Q: What does DFT-PBEsol give for Pu$_2$Rh$_2$In (space group P4/mbm)?
A: The cell parameter a is 7.415 angstrom, the c-axis length is 3.667 angstrom, the mass per unit volume is 13.32 g cm⁻³, the ⟨d$_{NN}$⟩ is 2.780 angstrom and the minimum interatomic distance is 2.758 angstrom.

Q: What does DFT-HSE06 give for O-site H (H$_\text{O}$) (site 1 of 3) in Sr$_2$Zr$_3$O$_8$ (space group C2/m) (1 in 16)?
A: The cell parameter a is 11.83 angstrom, the lattice parameter b is 6.647 angstrom, the c-axis length is 5.435 angstrom, the avg. dopant–NN distance (3 neighbors) is 2.238 angstrom and the atomic volume change ΔΩ/Ω$_0$ is 0.419 %.

Q: What does DFT-r2SCAN give for PbNbF6 (space group Fm-3m)?
A: The cell parameter a is 8.874 angstrom, the mass per unit volume is 3.935 g cm⁻³, the ⟨d$_{NN}$⟩ is 2.039 angstrom and the minimum interatomic distance is 1.979 angstrom.

Task: estimate the r2SCAN+D3(BJ) result for TaMoS$_3$Se (space group Cm).
Answer: cell parameter a 12.38 angstrom, lattice parameter b 3.289 angstrom, c-axis length 5.700 angstrom, mass per unit volume 6.535 g cm⁻³, ⟨d$_{NN}$⟩ 2.444 angstrom and lattice angle β of the conventional cell 98.36 °

Task: estimate the DFT-PBEsol result for rock salt tin selenide (space group Fm$\bar{3}$m).
Answer: cell parameter a 5.944 angstrom
Experimentally, it has a = 6.02 Å (cF8).

Q: What does DFT-r2SCAN give for Fe substituting for Cu (next to 1 Ag, 1 Co and 10 Cu) in CoAgCu5 (space group P1) (1 in 20)?
A: The cell parameter a is 3.660 angstrom, the lattice parameter b is 4.521 angstrom, the c-axis length is 5.803 angstrom, the avg. dopant–NN distance (12 neighbors) is 2.581 angstrom and the atomic volume change ΔΩ/Ω$_0$ is 0.373 %.

Task: estimate the DFT-r2SCAN result for Al substituting for In (site 1 of 4) in In4GaP2Sb3 (space group P1) (1 in 16).
Answer: cell parameter a 4.365 angstrom, lattice parameter b 6.164 angstrom, c-axis length 11.59 angstrom, avg. dopant–NN distance (4 neighbors) 2.501 angstrom and atomic volume change ΔΩ/Ω$_0$ -1.148 %

Task: estimate the DFT-r2SCAN result for VMoRu (space group P4/nmm).
Answer: cell parameter a 3.030 angstrom and c-axis length 9.281 angstrom